bare NiAl(110), ordered monolayer of the amine C12H27N (R-NH2 → RNH2*, R = dodecyl), 3.46 molecules per nm², 2 per cell
functional: BEEF-vdW on rev-vdW-DF2 geometries
remark: this kind of calculation missed its lab check; such changes were mostly too negative
change in work function on coating: -2.50 eV

bare RuAl(110), ordered monolayer of the sulfonic acid C4H10O3S (R-SO3H → RSO3* + ½ H2, R = butyl), 3.19 molecules per nm², 2 per cell
functional: r2SCAN+rVV10 on rev-vdW-DF2 geometries
remark: this kind of calculation missed its lab check; r2SCAN+rVV10's magnetism here may be an artefact; such changes were mostly too negative
change in work function on coating: -2.05 eV

bare rutile SnO<sub>2</sub>(110), ordered monolayer of the thiol C7H8S (R-SH → RS* + H*, R = benzyl, H* on a surface anion), 2.33 molecules/nm², 1 per cell
functional: rev-vdW-DF2
remark: this kind of calculation missed its lab check; sensitive to the slab's thickness; such changes were mostly too negative
change in work function on coating (the step in the vacuum level, with no band bending): -0.93 eV

bare Cu(100) substrate, ordered monolayer of the sulfonic acid C6H6O3S (R-SO3H → RSO3* + ½ H2, R = phenyl), 4.51 molecules/nm², 2 per cell
functional: r2SCAN+rVV10 on rev-vdW-DF2 geometries
remark: this kind of calculation missed its lab check; such changes were mostly too negative
change in work function on coating: -2.04 eV

bare Pt(111) substrate, ordered monolayer of the amine C6H7N (R-NH2 → RNH2*, R = phenyl), 3.75 molecules/nm², 1 per cell
functional: BEEF-vdW on rev-vdW-DF2 geometries
remark: this kind of calculation missed its lab check; such changes were mostly too negative
change in work function on coating: -2.57 eV

bare Ni(111) substrate, ordered monolayer of the alkyne C14H26 (R-C≡CH → RCC* + ½ H2, R = dodecyl), 3.85 molecules/nm², 1 per cell
functional: rev-vdW-DF2
remark: this kind of calculation missed its lab check; such changes were mostly too negative
change in work function on coating: -1.41 eV

bare α-Al2O3(1-102), ordered monolayer of the thiol C10H5F17S (R-SH → RS* + H*, R = 1H,1H,2H,2H-perfluorodecyl, H* on a surface anion), 3.08 molecules per nm², 3 per cell
functional: r2SCAN+rVV10 on rev-vdW-DF2 geometries
remark: this kind of calculation missed its lab check; such changes were mostly too negative
change in work function on coating (the step in the vacuum level, with no band bending): 1.24 eV

bare Al(111) substrate, ordered monolayer of the carboxylic acid C12H24O2 (R-COOH → RCOO* + ½ H2, R = undecyl), 4.84 molecules/nm², 1 per cell
functional: optB88-vdW on rev-vdW-DF2 geometries
remark: this kind of calculation missed its lab check; such changes were mostly too negative; noisy by about 0.05 eV; a thicker slab binds a little more weakly
change in work function on coating: -1.64 eV

bare ZnO(10-10) in the wurtzite structure, ordered monolayer of the thiol C2H6S (R-SH → RS* + H*, R = ethyl, H* on a surface anion), 3.98 molecules/nm², 2 per cell
functional: rev-vdW-DF2
remark: this kind of calculation missed its lab check; such changes were mostly too negative
change in work function on coating (the step in the vacuum level, with no band bending): -0.68 eV

bare Rh(111) substrate, ordered monolayer of the phosphonic acid C11H23O3P (R-PO(OH)2 → RPO3H* + ½ H2, R = undec-10-enyl), 4.02 molecules/nm², 1 per cell
functional: r2SCAN+rVV10 on rev-vdW-DF2 geometries
remark: this kind of calculation missed its lab check; such changes were mostly too negative
change in work function on coating: -1.38 eV

clean β-Mo<sub>2</sub>N(001), ordered monolayer of the carboxylic acid C5H10O2 (R-COOH → RCOO* + ½ H2, R = butyl), 3.69 molecules/nm², 2 per cell
functional: rev-vdW-DF2
remark: this kind of calculation missed its lab check; r2SCAN+rVV10's magnetism here may be an artefact; such changes were mostly too negative
change in work function on coating: -1.04 eV

bare rutile TiO2(110), ordered monolayer of C6H6O (R-OH → RO* + H*, R = phenyl, H* on a surface anion), 2.61 molecules per nm², 1 per cell
functional: rev-vdW-DF2
remark: this kind of calculation missed its lab check; sensitive to the slab's thickness; such changes were mostly too negative
change in work function on coating (the step in the vacuum level, with no band bending): -1.11 eV

bare Ir(111), ordered monolayer of the phosphonic acid C11H26NO3P (R-PO(OH)2 → RPO3H* + ½ H2, R = 11-aminoundecyl), 5.24 molecules per nm², 1 per cell
functional: BEEF-vdW on rev-vdW-DF2 geometries
remark: this kind of calculation missed its lab check; such changes were mostly too negative
change in work function on coating: -2.83 eV

bare (10-10)-oriented AlN surface, ordered monolayer of the amine C6H7N (R-NH2 → RNH2*, R = phenyl), 3.24 molecules/nm², 1 per cell
functional: r2SCAN+rVV10 on rev-vdW-DF2 geometries
remark: this kind of calculation missed its lab check; such changes were mostly too negative; protons moved, so the layer isn't quite the equation's product
change in work function on coating (the step in the vacuum level, with no band bending): -0.78 eV

bare (100)-oriented ZrN surface, ordered monolayer of the carboxylic acid C13H26O2 (R-COOH → RCOO* + ½ H2, R = dodecyl), 4.77 molecules/nm², 1 per cell
functional: r2SCAN+rVV10 on rev-vdW-DF2 geometries
remark: this kind of calculation missed its lab check; such changes were mostly too negative
change in work function on coating: 0.26 eV

bare tetragonal SrTiO3(001), SrO-ended, ordered monolayer of the carboxylic acid C9H18O2 (R-COOH → RCOO* + H*, R = octyl, H* on a surface anion), 3.3 molecules/nm², 1 per cell
functional: r2SCAN+rVV10 on rev-vdW-DF2 geometries
remark: this kind of calculation missed its lab check; such changes were mostly too negative
change in work function on coating (the step in the vacuum level, with no band bending): 1.63 eV

bare Re(0001) substrate, ordered monolayer of the carboxylic acid C7H6O2 (R-COOH → RCOO* + ½ H2, R = phenyl), 5.08 molecules/nm², 2 per cell
functional: optB88-vdW on rev-vdW-DF2 geometries
remark: this kind of calculation missed its lab check; such changes were mostly too negative; noisy by about 0.05 eV
change in work function on coating: -1.89 eV

bare rutile GeO2(110), ordered monolayer of the phosphonic acid C10H6F17O3P (R-PO(OH)2 → RPO3H* + H*, R = 1H,1H,2H,2H-perfluorodecyl, H* on a surface anion), 2.8 molecules per nm², 1 per cell
functional: BEEF-vdW on rev-vdW-DF2 geometries
remark: this kind of calculation missed its lab check; sensitive to the slab's thickness; such changes were mostly too negative
change in work function on coating (the step in the vacuum level, with no band bending): -0.87 eV

bare Mo(110) substrate, ordered monolayer of the phosphonic acid C6H2F5O3P (R-PO(OH)2 → RPO3H* + ½ H2, R = pentafluorophenyl), 2.86 molecules/nm², 1 per cell
functional: BEEF-vdW on rev-vdW-DF2 geometries
remark: this kind of calculation missed its lab check; such changes were mostly too negative
change in work function on coating: -0.63 eV

bare Ta(110), ordered monolayer of the carboxylic acid C8H8O2 (R-COOH → RCOO* + ½ H2, R = benzyl), 4.35 molecules per nm², 2 per cell
functional: r2SCAN+rVV10 on rev-vdW-DF2 geometries
remark: this kind of calculation missed its lab check; such changes were mostly too negative; a carboxylate has bent over, and binds through its carbon too
change in work function on coating: -1.57 eV

bare Ti(0001) substrate, ordered monolayer of the carboxylic acid C5H10O2 (R-COOH → RCOO* + ½ H2, R = butyl), 5.39 molecules/nm², 2 per cell
functional: BEEF-vdW on rev-vdW-DF2 geometries
remark: this kind of calculation missed its lab check; r2SCAN+rVV10's magnetism here may be an artefact; such changes were mostly too negative; a carboxylate has bent over, and binds through its carbon too; without spin, though the layer may be magnetic
change in work function on coating: -1.26 eV

bare Ag(111) substrate, ordered monolayer of the alkyne C12H5F17 (R-C≡CH → RCC* + ½ H2, R = 1H,1H,2H,2H-perfluorodecyl), 2.78 molecules/nm², 1 per cell
functional: r2SCAN+rVV10 on rev-vdW-DF2 geometries
remark: this kind of calculation missed its lab check; such changes were mostly too negative
change in work function on coating: 0.29 eV

bare (10-10)-oriented GaN surface, ordered monolayer of the phosphonic acid C8H19O3P (R-PO(OH)2 → RPO3H* + H*, R = octyl, H* on a surface anion), 2.43 molecules/nm², 2 per cell
functional: r2SCAN+rVV10 on rev-vdW-DF2 geometries
remark: this kind of calculation missed its lab check; such changes were mostly too negative; protons moved, so the layer isn't quite the equation's product
change in work function on coating (the step in the vacuum level, with no band bending): 0.84 eV

bare (100)-oriented MgO surface, ordered monolayer of the phosphonic acid C6H7O3P (R-PO(OH)2 → RPO3H* + H*, R = phenyl, H* on a surface anion), 3.79 molecules/nm², 2 per cell
functional: r2SCAN+rVV10 on rev-vdW-DF2 geometries
remark: this kind of calculation missed its lab check; such changes were mostly too negative; protons moved, so the layer isn't quite the equation's product; the molecules pull a cation off the surface, and may etch it
change in work function on coating (the step in the vacuum level, with no band bending): -0.63 eV